{"compound": "Cu4PtRh3", "space_group": "P2/m", "system": "at 12 GPa", "method": "HSE06", "calculated band gap Eg [eV]": 0.00}
{"compound": "Ag4CuAuBi2Te8", "space_group": "I-4m2", "method": "PET-OMat-S (machine-learned potential)", "remark": "without LO-TO splitting", "highest optical phonon frequency at Γ [cm^-1]": 144}
{"compound": "Pt2Nb3W3", "space_group": "Pmm2", "method": "r2SCAN", "B0 [GPa]": 261}
{"compound": "MgMn2B2", "space_group": "I4/mmm", "method": "LDA (VWN)", "net magnetic moment μ [μB per atom]": 0.16}
{"compound": "Au2MgSiSeTe3", "space_group": "P1", "method": "EV93", "conduction-band effective mass [m_e]": 0.77}
{"compound": "HfPdAgAl", "space_group": "P42/mmc", "method": "HSE06", "near-Fermi-level density of states (DOS, window half-width ≈ 0.4 eV) [states/eV per atom]": 0.312}
{"compound": "Pd2Mo", "space_group": "I4/mmm", "method": "rMGGAC", "near-Fermi-level density of states (DOS, window half-width ≈ 0.4 eV) [states/eV per atom]": 0.709}
{"compound": "bismuth niobate", "space_group": "I41/amd", "method": "MS0", "conduction-band effective mass [m_e]": 0.51}
{"compound": "Al4Ag", "space_group": "R-3m", "system": "under uniaxial strain of -2.4% in the [1-100] direction", "method": "HISS", "calculated band gap Eg [eV]": 0.00}
{"compound": "strontium orthogermanate", "space_group": "Fddd", "system": "under uniaxial strain of +1.6% in the [100] direction, other dimensions fixed", "method": "r2SCAN", "conduction-band effective mass [m_e]": 0.40}
{"compound": "GeSi5", "space_group": "P3m1", "system": "under uniaxial strain of +2.4% in the [11-20] direction, other dimensions fixed", "method": "B3LYP", "calculated direct gap Eg,dir [eV]": 1.737}
{"compound": "Co4Cu3", "space_group": "I4/mmm", "system": "-2% uniaxial strain along [100]", "method": "PBEsol+DMFT", "calculated band gap Eg [eV]": 0.00}
{"compound": "Fr2PtF6", "space_group": "Fm-3m", "system": "on the lattice of Fr2NiF6", "method": "PBEsol", "calculated direct gap Eg,dir [eV]": 2.724}
{"compound": "Pd4Zr3P4", "space_group": "I-42m", "method": "PBEsol", "near-Fermi-level density of states (DOS, window half-width ≈ 0.4 eV) [states/eV per atom]": 0.323}
{"compound": "CoMn3", "space_group": "I4/mmm", "method": "PET-OMat-S (machine-learned potential)", "elastic modulus C44 [GPa]": 159.4, "Poisson's ratio (Hill)": 0.170, "longitudinal wave speed cL in a polycrystal [km s⁻¹]": 5.532, "S-wave velocity of the polycrystalline material [km s⁻¹]": 3.490, "Debye temperature ΘD from the average sound velocity [K]": 512.2}
{"compound": "Mg2Si", "space_group": "Fm-3m", "system": "+1.6% uniaxial strain along [111]", "method": "PET-MAD-S 1.6 (machine-learned potential)", "strain energy [meV atom⁻¹]": 1.907, "uniaxial stress (tension positive) [GPa]": 1.754}
{"compound": "Ag4SiGeS6", "space_group": "Cm", "system": "at 6 GPa", "method": "TPSS", "directional harmonic mean hole mass ⟨1/mh*⟩⁻¹ [m_e]": 0.808}
{"compound": "Mo3Al2C", "space_group": "P4132", "system": "-0.8% uniaxial strain along [111]", "method": "PBEsol", "near-Fermi-level density of states (DOS, window half-width ≈ 0.4 eV) [states/eV per atom]": 0.656, "strain energy [meV atom⁻¹]": 0.695, "uniaxial stress (tension positive) [GPa]": -2.203}
{"compound": "BaLa2CdS5", "space_group": "I4/mcm", "method": "vdW-DF-C09", "remark": "doubtful: it includes the strain energy of another functional's geometry", "formation enthalpy [eV/atom]": -2.08}
{"compound": "C16H11ClO", "space_group": "P1", "method": "rVV10", "remark": "doubtful", "conduction-band effective mass [m_e]": 6.23}
{"compound": "Sn2MnSe3S3", "space_group": "Cm", "system": "+0.5% biaxial strain in the (001) plane", "method": "rVV10", "maximum site-projected spin moment [Bohr magnetons]": 2.990, "strain energy [meV atom⁻¹]": 0.300, "mean in-plane normal stress in the tension-positive convention [GPa]": 0.376}
{"compound": "AgPd2Mg", "space_group": "Fm-3m", "method": "PBEsol", "near-Fermi-level density of states (DOS, window half-width ≈ 0.2 eV) [states/eV per atom]": 0.190, "mean magnitude of the group velocity on the Fermi surface [10⁵ m/s]": 9.644}
{"compound": "Zr2WVC4", "space_group": "R-3m", "method": "r2SCAN", "lattice parameter a [Å]": 3.164, "cell parameter along the c axis [Å]": 31.08, "ρ [g/cc]": 8.603, "mean distance to the closest neighbouring atom [Å]": 2.204}
{"compound": "β1-Cu3Al", "space_group": "Fm-3m", "system": "+1% uniaxial strain along [111]", "method": "HSE06", "near-Fermi-level density of states (DOS, window half-width ≈ 0.2 eV) [states/eV per atom]": 0.212, "mean magnitude of the group velocity on the Fermi surface [10⁵ m/s]": 14.87}